Calculated properties

tetragonal AgMg$_2$GaTe$_4$ (space group I$\bar{4}$2m), Ag-on-Mg antisite (Ag$_{\mathrm{Mg}}$) by r2SCAN+rVV10 with HSE06 band edges -> transition level above valence band (0/-1) 0.57 eV, transition level below conduction band (0/-1) 1.61 eV
Ba2TmNbO6 (space group Fm-3m), K on Ba's site by HSE06 (remark: 4f levels left out) -> transition level above valence band (+1/-1) 0.53 eV, transition level below conduction band (+1/-1) 3.97 eV
Ca2ZnN2 (space group I4/mmm), Ca on Zn's site by HSE06 -> transition level above valence band (+1/0) 0.11 eV, transition level below conduction band (+1/0) 1.53 eV
monoclinic Mg$_6$Se$_5$S (space group C2/m), Br replacing Se (Br$_{\mathrm{Se}}$), site 4g at 0 0.33 0 by r2SCAN with HSE06 band edges (remark: further charges may be stable) -> transition level above valence band (+1/0) 2.76 eV, transition level below conduction band (+1/0) 0.01 eV
orthorhombic YBiO$_3$ (space group Pnma), Pb replacing Bi (Pb$_{\mathrm{Bi}}$) by r2SCAN with HSE06 band edges -> transition level above valence band (0/-1) 0.94 eV, transition level below conduction band (0/-1) 3.01 eV
monoclinic ordered Cd$_{0.5}$Zn$_{0.5}$Se (space group Cm), Al replacing Zn (Al$_{\mathrm{Zn}}$), site 2a at 0.49 0 0.48 by r2SCAN+rVV10 with HSE06 band edges -> transition level above valence band (+1/0) 1.83 eV, transition level below conduction band (+1/0) 0.02 eV
sinoite (Si$_2$ON$_2$), Ru replacing Si (Ru$_{\mathrm{Si}}$) by HSE06 -> transition level above valence band (+1/0) 1.41 eV, transition level below conduction band (+1/0) 5.18 eV, transition level above valence band (0/-1) 3.53 eV, transition level below conduction band (0/-1) 3.06 eV, transition level above valence band (-3/-4) 6.32 eV, transition level below conduction band (-3/-4) 0.26 eV
orthorhombic ordered Mg$_{0.5}$Zn$_{0.5}$Se (space group Pmc2$_1$), vacancy on the Zn sublattice (V$_{\mathrm{Zn}}$) by HSE06 (remark: further charges may be stable) -> transition level above valence band (+2/0) 0.70 eV, transition level below conduction band (+2/0) 2.30 eV, transition level above valence band (0/-1) 1.06 eV, transition level below conduction band (0/-1) 1.94 eV, transition level above valence band (-1/-2) 1.19 eV, transition level below conduction band (-1/-2) 1.81 eV